{"formula": "Ti3Ag2Al", "sg": "P4/mmm", "xc": "GGA-PBEsol", "bulk modulus [GPa]": 126}